Bi2Sb4STe8 (space group Cm), two-dimensional crystal, 2-layer; DFT (LDA); calculated Eg (direct): 0.429 eV
CrWTiHf2N5 (space group Imm2); DFT (r2SCAN) (remark: doubtful); volume: 10.4 Å3/atom